Simulation summary

| formula | symmetry | system | functional | remark | CBM effective mass [m0] |
|---|---|---|---|---|---|
| ZrMo2O8 | P-3m1, trigonal | [1-100] axis strained uniaxially by +1% | r2SCAN+D3(BJ) | doubtful: it relaxed to a cell whose proportions differ from the given one's by over 8% | 0.89 |
| Sn5Ge3O8 | I4mm | - | LDA | - | 0.30 |
| NaNbS2 | P-6m2, hexagonal | under biaxial strain of -3% in the (0001) plane, other dimensions fixed | HSE06 | - | 0.46 |
| Sr3HfZrO7 | I4mm | on the lattice of Sr3HfTiO7 | PBEsol | - | 0.49 |
| Pb2Ti4O9F2 | C2/m, monoclinic | under biaxial strain of +2% in the (010) plane, other dimensions fixed | PBEsol | - | 1.51 |
| C5H5FBrN | P21/m, monoclinic | P = 1.5 GPa | HSE06+D3 | doubtful | 1.99 |
| Ga3Al5P7As | R3m | -1.5% biaxial strain in the (0001) plane | r2SCAN | - | 0.34 |
| CaBeNH | P3m1, trigonal | - | r2SCAN+SOC | - | 0.62 |
| C28H14O6 | P21/c, monoclinic | - | r2SCAN | - | 2.67 |
| C22H24S2 | P-1, triclinic | P = 1.5 GPa | r2SCAN+D3(BJ) | doubtful | 4.53 |
| SrCuSF | P4/nmm | - | LDA | - | 0.31 |
| IrN2 | P21/c, monoclinic | under biaxial strain of -2.25% in the (100) plane | r2SCAN | - | 1.79 |
| Ag2InBiI6 | R3 | - | PBEsol | - | 0.31 |
| C8H5ClP4 | P-1, triclinic | - | r2SCAN+D4 | - | 1.82 |
| NaMgSbCl6 | P312 | - | BLYP | - | 1.22 |
| BeAs2 | C2/c | at 16 GPa | HSE06 | doubtful | 0.34 |